Calculated properties

At the r2SCAN meta-GGA level, Cu2Ga2Te3S (C2) shows a mass per unit volume of 5.68 g/cm3, an energy relative to the most stable decomposition products of 30 meV atom⁻¹ and an energy of cohesion of 3.31 eV/atom.